Calculated properties

Si(100)-(2×1) with two H atoms per dimer, one at each end, surface Si atom (bonded to H and 2 Si; 0.1 Å above the adsorbate-free surface's top heavy atom) beside intact adsorbed NH2, areal coverage of 0.85 per square nanometer
functional: r²SCAN on r²SCAN+rVV10 geometries
remark: at best metastable, as a reacted form is lower; a bond of the surface opens
Bader effective charge of silicon in the ground state: 0.47 e
Bader charge of Si with the core hole (hole charge included): -0.47 e
ground-state local spin moment of Si: 0.26 μB
site-resolved Si spin moment after core-hole creation: 0.20 μB

tetragonal NbAl3 [I4/mmm, no. 139], beryllium diffusing by the vacancy mechanism, Al-site species + V_Al pair, chemical-potential range cut off by elemental precipitation or spontaneous vacancies, stability against other compounds not imposed
functional: optB86b-vdW on r²SCAN geometries
remark: the same calculation in r2SCAN missed its lab check; diffusion in real samples may be far faster
diffusion activation energy at the equilibrium vacancy concentration under Nb-rich conditions: 2.83 eV
diffusion activation energy at the equilibrium vacancy concentration under Al-rich conditions: 3.39 eV

pristine (110) face of NiAl, ordered monolayer of the thiol C4H10S (R-SH → RS* + ½ H2, R = butyl)
functional: rev-vdW-DF2
remark: this kind of calculation missed its lab check
optimal packing density in terms of energy per molecule, comparing 3.46 and 4.33: 4.33 molecules/nm²

gaseous SiCl(NMe2), name: chloro(dimethylamido)silicon
functional: binary-encounter-Bethe (BEB) theory on G0W0 levels//ωB97X-D3(BJ)
remark: not checked against measurements
σ_ion (total, electron impact, 10 eV): 0.185 Å²
σ_ion (total, electron impact, 12 eV): 0.909 Å²
σ_ion (total, electron impact, 15 eV): 2.69 Å²
σ_ion (total, electron impact, 20 eV): 6.22 Å²
σ_ion (total, electron impact, 30 eV): 11.1 Å²
σ_ion (total, electron impact, 50 eV): 14.7 Å²

amorphous form of Ga2O3, Ga atom (bonded to 4 O; 3.18 Å from the defect) at interstitial H (charge -1; as a hydroxyl; nearest metals Ga at 2.5 Å, Ga at 2.6 Å, Ga at 3.1 Å, Ga at 3.1 Å and Ga at 3.2 Å)
functional: r2SCAN meta-GGA
remark: such values missed their lab check; a learned potential made the glass; metals trap two of the electrons; includes a lasting rearrangement of the glass
⁷¹Ga quadrupole coupling constant (C_Q): 14.2 MHz
asymmetry parameter of the nuclear quadrupole interaction: 0.30

amorphous Ga-Zn-O with Ga:Zn = 5:1, Ga atom (bonded to 4 O; to 5 O without the defect; 2.13 Å from the defect) at an O vacancy with one H 2.4 Å away (charge -1; as H on metal; the missing O was bonded to 2 Ga and 1 Zn; the metals nearest to the vacant site are Ga at 1.5 Å, Zn at 1.7 Å, Ga at 2.1 Å, Ga at 2.6 Å and Ga at 2.9 Å)
functional: r2SCAN meta-GGA
remark: such values missed their lab check; a learned potential made the glass; metals trap two of the electrons
⁷¹Ga quadrupole coupling constant (C_Q): -24.7 MHz
asymmetry parameter of the nuclear quadrupole interaction: 0.78

one adsorbed gold atom at a step with a triangular microfacet (B type) on the (0001) surface of hafnium
functional: r²SCAN+rVV10
remark: this method missed its lab check on barriers; the program warned about an electronic state; the slab's magnetism may be an artefact
descent saddle-point energy for the exchange mechanism, relative to the upper-edge adsorption site: 0.660 eV
Ehrlich-Schwoebel (ES) barrier, exchange mechanism, as descent saddle minus terrace saddle: 0.478 eV

the gas-phase ion-pair formation e⁻ + Si(OMe)3(acac) → Si(OMe)2(acac)⁺ + OCH3⁻ + e⁻, acac: acetylacetonato
functional: ωB97M-V//ωB97X-D3(BJ)
remark: not checked against measurements
thermochemical reaction threshold ΔE(0 K): 7.05 eV

Cu(P(CH3)3) adsorbed on Al/Cu-terminated θ-CuAl2(101)
functional: rev-vdW-DF2
adsorbate net charge from Bader charge analysis: -0.60 e
adsorption-induced work function change at a coverage of one adsorbate per 1.41 nm²: -0.92 eV
wavenumber of the stiffest harmonic adsorbate mode: 3028 cm-1

attack of aqueous HF on Ge(GeH3)(SiH3)2–H (molecular model of SiGe) with Ge–H bond rupture, 3 extra explicit H2O, [etchant] = 1 M, direct route, no adduct
functional: r²SCAN-D4/SMD//B3LYP-D4
remark: this method missed its lab check
G(reactant complex) − G(separated reactants) at 25 °C: 30.7 kJ/mol
transition-state Gibbs energy with respect to the separated reactants at 25 °C (Ge-F bond forming, Ge-H bond breaking, hydrogen transfer): 135.5 kJ/mol
Gibbs energy ΔG of the post-reactive complex relative to the reactants at infinite separation (25 °C): 28.9 kJ/mol

exchange reaction BBr3(g) + TiCl4(g) → BBr2Cl(g) + TiBrCl3(g)
functional: CCSD(T)//ωB97X-D3(BJ)
remark: not checked against measurements; its basis overbinds saddles with such heavy atoms, so the barrier is probably too low
298 K enthalpy of the transition structure for elementary step 2 of 2 on the singlet PES relative to infinitely separated reactants: 24.6 kJ/mol

product-side complex in the gas-phase protolytic ligand exchange Rh(CH2CHCH2)3 + PH3 → Rh(CH2CHCH2)2(PH2) + CH3CHCH2, S = 0
functional: PW6B95-D3(BJ)//ωB97X-D3(BJ)
remark: not checked against measurements
H(298 K) − ΣH(free reactants, 298 K): -46.9 kJ/mol

amorphous In-Zn-O with In:Zn = 1:1, In atom (bonded to 6 O; 3.64 Å from the defect) at an O vacancy holding two H (charge +2; as one H on metal and a hydroxyl; the missing O was bonded to 2 In and 2 Zn; nearest metals Zn at 1.9 Å, In at 2.1 Å, Zn at 2.6 Å, In at 3.0 Å and In at 3.6 Å)
functional: HSE06 on r²SCAN geometries
remark: such values missed their lab check, which had only other elements; a learned potential made the glass
C_Q (e²qQ/h) of ¹¹⁵In: 70 MHz

(111) surface of iridium with 25% of its fcc hollows occupied by oxygen in a 2×2 superstructure, F atom (bonded to Ta; F-Ta 1.88 Å) of intact adsorbed TaF5, areal coverage of 0.98 per square nanometer
functional: r²SCAN ΔSCF on r²SCAN+rVV10 geometries
remark: not checked against measurements; a bond of the surface opens
ΔEB(F 1s) + Φ(adsorbate-free surface), relative to the average over 5 F bonded to Ta in gaseous TaF5: -3.88 eV
initial-state part of the F 1s shift (relative to F bonded to Ta in gaseous TaF5, a mean over 5 such atoms, after adding the adsorbate-free surface's work function): -1.83 eV
final-state (screening) part of the F 1s shift (relative to F bonded to Ta in gaseous TaF5, a mean over 5 such atoms, after adding the adsorbate-free surface's work function): -2.05 eV

surface reaction H2* + I* ⟶ HI* + H* over mixed Al–Sc-terminated Al3Sc(111) with 6.0 nm⁻² of preadsorbed I, supercell area of 1.16 nm²
functional: harmonic transition-state theory on optB88-vdW//rev-vdW-DF2
remark: the same calculation in rev-vdW-DF2 missed its lab check on clean surfaces' barriers; the barrier may be too high, as the path starts above the reactants' lowest state
log10(kf/s⁻¹) at 200 °C, per site at unit coverages: -1.7
log10(kf/s⁻¹) at 300 °C, per site at unit coverages: 0.2
log10(kf/s⁻¹) at 400 °C, per site at unit coverages: 1.5
log10 kb (s⁻¹ per site, unit coverages) at 300 °C: 7.5

PH* → H* + P*, MoSi2(110) (tetragonal polymorph), Mo/Si-terminated
functional: harmonic transition-state theory on r²SCAN+rVV10//rev-vdW-DF2
remark: the same calculation in rev-vdW-DF2 missed its lab check on barriers; the saddle is mainly another motion than the bond's breaking
log10 of the rate constant of the forward reaction in s⁻¹ at 200 °C: 10.8
log10 of the rate constant of the forward reaction in s⁻¹ at 300 °C: 11.2
log10 of the rate constant of the forward reaction in s⁻¹ at 400 °C: 11.5
log10 kb (s⁻¹ per site, unit coverages) at 300 °C: 4.7

reaction TiCpCl3(g) + 2 (CH3)3CNH2(g) → TiN(s) + CpH(g) + CH3C(CH2)CH3(g) + CH3C(CH3)NH(g) + CH3(g) + 3 HCl(g)
functional: rev-vdW-DF2
remark: this method missed its lab check, putting depositions too far uphill
ΔE_elec of reaction: 5.56 eV
ΔrG at 200 °C, pi = 1 bar for every gas: 2.04 eV
ΔrG at 300 °C, pi = 1 bar for every gas: 1.44 eV
ΔrG at 400 °C, pi = 1 bar for every gas: 0.85 eV

TiN/AlN/TiN stack in short circuit ((0001)-oriented wurtzite film, Ti-terminated (111) electrodes), 8 cation planes thick, rock-salt TiN strained to fit the film, abrupt single-domain model, with 1 N added for each outermost cation at its top interface
functional: LDA on r²SCAN+rVV10 geometries
remark: not checked against measurements; an electrode reconstructed
Δ[(φn,top + φn,bottom)/2] between polarization states (up − down): -0.49 eV
Eup − E_down per unit area: -4.80 J/m^2

CuAu-I ordered InGaAs2, defect pair of zinc substituting for gallium and silicon substituting for gallium (Zn_{Ga}–Si_{Ga}), mostly random alloy modeled as a (001) monolayer superlattice of In and Ga, 0 charge state, Cs point symmetry
functional: HSE06 at r²SCAN's lattice
mean bond length d_Si–As from the defect Si to its 4 nearest As atoms (64-atom host supercell, 1×1×1 k-mesh): 2.404 angstrom

corundum (Al2O3), tantalum interstitial (Ta_{i}), charge -1, spin 1, about C1 symmetry, nucleus: Al with 6 O at 1.82 to 1.98 Å, 5.03 Å from the atom with the most spin
functional: HSE06 hybrid DFT
remark: this charge is never the stable one; the ground state is unsure; the isotropic part lacks core polarization
²⁷Al isotropic hyperfine coupling constant: 9.87 MHz
b(²⁷Al) = (A∥ − A_iso)/2: 0.64 MHz

HfZrO4 [Pc, no. 7], defect pair of lanthanum substituting for zirconium and carbon substituting for oxygen (La_{Zr}–C_{O}), polar orthorhombic phase, Hf and Zr in alternate (001) planes, charge 0, spin 1/2, on the O site with 1 Hf and 2 Zr at a mean 2.11 Å, about C1 symmetry, nucleus: Zr with 7 O at 2.00 to 2.45 Å and 1 C at 2.18 Å, 2.18 Å from the atom with the most spin
functional: PBEsol on HSE06 geometries
quadrupole interaction constant eQV_zz/h for zirconium-91: 74.1 MHz
spin-up minus spin-down electron count in the atom's Voronoi cell: 0.015 electrons

cubic CoSi2 [Fm-3m, no. 225], randomly located carbon interstitial defects (C_i), 12.1 per 100 lattice sites, begun on the site that a DFT search chose, begun with parallel moments, atoms at rest, averaged over directions, two spin channels in parallel
functional: r²SCAN + Kubo-Greenwood on PBEsol geometries
remark: not checked against measurements; the interstitials may not be on their most stable site; another site could change it twofold or more; many defects may have changed form on relaxing; some light atoms bonded to each other; not fully relaxed; this functional tends to overestimate metals' moments
electrical resistivity in the T → 0 limit: 150 μΩ cm
residual electrical resistivity normalized by defect concentration: 12 μΩ cm per % of sites

Zn_Al defect near the interface between amorphous Al2O3 and the amorphous InGaZnO4 beneath it, 0.0 Å from interface 1 in a-InGaZnO4, coordinated by 5 O
functional: HSE06 hybrid DFT
remark: one site in one model; involves a charge at which the stack's own anions bond to each other; this method missed its lab check; includes rebonding
mass-weighted structural difference between the equilibrium geometries in charge states +1 and -1: 18.3 amu^½ Å

isolated In atom on the clean (10-10) surface of wurtzite-phase ZnO, adsorption only, no surface reaction
functional: HSE06+D3(BJ)//r²SCAN+rVV10
remark: the same calculation in r2SCAN+rVV10 missed its lab check; the program warned about an electronic state
binding energy relative to the free atom (positive = bound): 2.03 eV

rhombohedral ZnInGaO4 [R3m, no. 160], antimony substituting for zinc (Sb_{Zn}), ordered model, q = +2, 1 unpaired electron(s), no phonon–free-carrier scattering, direction-averaged
functional: HSE06 (partly with r²SCAN force constants) + T-matrix and Boltzmann transport
remark: the same calculation in r2SCAN missed its lab check on dopants that give free carriers; the defect's scattering is probably a little low; leaves out scattering by the defect's spin or reorientation; the real, disordered material conducts heat much less well
threshold defect concentration (10% decrease in lattice thermal conductivity κ_lat, 300 K): 4.3e+18 cm^-3
threshold defect concentration (50% decrease in lattice thermal conductivity κ_lat, 300 K): 1.1e+20 cm^-3

hydroxylated rutile SnO2(110) at terminal and bridging OH coverages of 4.7 and 4.7 per nm², reaction O-H* + Sn(dmamp)2 → O-Sn(dmamp)* + Hdmamp (first ligand exchange; dmamp = 1-dimethylamino-2-methyl-2-propoxo), 1.29 nm² supercell
functional: HSE06-D3(BJ)//r²SCAN+rVV10
remark: not checked against measurements; sensitive to the slab's thickness
E(separated products) − E(separated reactants): -0.94 eV
reaction energy at the most stable site found, from separated reactants to separated products: -1.14 eV

amorphous GeSe2 network, reaction Ge-Se + HBr → Ge-Br + H-Se of one molecule with one Ge-Se bond, one site chosen for a low-lying TS, d(Ge–Se) = 2.5 Å, ∠Ge–Se–Ge = 93°, 3 Se on the attacked Ge, 2 Ge on the leaving Se
functional: r²SCAN on r²SCAN+rVV10 geometries
remark: barely checked against measurements; a learned potential made the glass; probably about 0.2 eV too low, to judge by coupled cluster on molecules
reaction barrier measured from the free molecule and the empty glass: 0.47 eV
energy barrier relative to the most stable pre-reaction complex at the bond: 0.62 eV

bare Ta(110), ordered monolayer of the phosphonic acid C11H25O4P (R-PO(OH)2 → RPO3H* + ½ H2, R = 11-hydroxyundecyl), 5.21 molecules per nm², 2 per cell
functional: rev-vdW-DF2
remark: this kind of calculation missed its lab check
ML thickness (top atom of uncoated substrate to top atom of film, leaving out H): 17.3 angstrom

tetragonal Nb4N3 [I4/mmm, no. 139], cadmium diffusing by the vacancy mechanism, replacing niobium, with a niobium-site vacancy as its partner
functional: optB86b-vdW on r²SCAN geometries
remark: not checked against measurements
solute–vacancy binding enthalpy at 0 K (positive when the pair is bound): 0.31 eV

the reaction Mo((CH3)3CN)2(N(CH3)2)2* → Mo((CH3)3CN)2(CH3NCH2)(N(CH3)2)* + H* on Mo(110) precovered with 9.1 CO per nm², 1.75 nm² cell
functional: rev-vdW-DF2
stretched C-H bond length in the TS geometry (bond breaking): 1.57 angstrom
magnitude of the imaginary vibrational wavenumber at the saddle point, slab kept rigid: 503 cm-1
net Bader charge of the adsorbate at the transition state: 0.42 e
ΔZPE‡ (forward): -0.12 eV

substrate-free GeO2 film (tetragonal rutile, P42/mnm) with (110) orientation and 6 layers of cations, 2×1 in-plane supercell, bare slab, 2 Al replacing Ge plus 1 O vacancy in a 36 Å² cell, dopants in the film's middle layers
functional: r²SCAN on r²SCAN+rVV10 geometries
remark: not checked against measurements
solution energy (taking up corundum and giving off rutile GeO2): 0.720 eV per Al
magnitude of the change in the vacuum-level step ΔE_vac due to doping: 0.05 eV

gaseous PCl2(NEtMe), name: dichloro(ethylmethylamino)phosphine
functional: binary-encounter-Bethe (BEB) theory on Hartree-Fock orbitals with an ωB97M-V threshold
remark: this method missed its lab check
maximum total electron-impact ionization cross section: 19.1 Å²